With r2SCAN, we obtain for Al on N's site in a stack of amorphous HfO2 and amorphous SiO2 between TiN(001) electrodes with 1.7 more O per nm² (2.3 Å from the electrode's outer plane at interface 1 (with the amorphous HfO2), at a site bonded to 5 Ti, 8.6×10¹³ per cm²) (remark: one site in one model; the defect moves or rebonds away from this site; includes another atom's leaving its site) a d(Al–O), shortest bond of the Al atom of 1.85 Å and a Bader charge of the Al atom of 2.50 e.
Calculations on Al on Ti's site in a stack of monoclinic HfO2(010) between TiN(001) electrodes (topmost electrode plane facing the oxide at interface 1, 5 N + 1 O ligands, N_s = 9.4×10¹³ cm⁻²) with r2SCAN (remark: one site in one model) yield a d(Al–O), shortest bond of the Al atom of 1.84 Å and a Bader charge of the Al atom of 2.54 e.
Calculations on Al on Pt's site in a stack of amorphous HfO2 between Pt(111) electrodes (topmost electrode plane facing the oxide at interface 1, 1 O + 9 Pt ligands, N_s = 9.9×10¹³ cm⁻²) with r2SCAN (remark: one site in one model) yield a d(Al–O), shortest bond of the Al atom of 1.82 Å and a Bader charge of the Al atom of 2.32 e.
Calculations on Al in place of N in the a-SiO2 stack between TiN(001) electrodes, with an added 1.7 O/nm² (2.0 Å from the electrode's outer plane at interface 1, at a site bonded to 5 Ti, 8.6×10¹³ per cm²) with r2SCAN (remark: one site in one model; the defect moves or rebonds away from this site) yield a d(Al–O), shortest bond of the Al atom of 1.79 Å and a Bader charge of the Al atom of 0.90 e.